DFT results

Calculations on InGa3Te2Se2 (space group R3m) (+1% biaxial strain in the (0001) plane, other dimensions held) with PET-OMat-S+D3(BJ) (machine-learned potential) yield a softest optical mode frequency at q = 0 (negative if unstable) of 18.79 cm^-1. With PET-OMAD-S+D3(BJ) (machine-learned potential), we obtain for Zn4MgO5 (space group No. 160) a softest optical mode frequency at q = 0 (negative if unstable) of 53.59 cm^-1, an average κL at room temperature of 28.68 W/(m K), a κph(300 K) perpendicular to the c axis of 31.39 W/(m K), a phonon thermal conductivity along the c-axis at room temperature of 23.27 W/(m K) and an average lattice thermal conductivity of the isotopically pure crystal at room temperature of 31.15 W/(m K).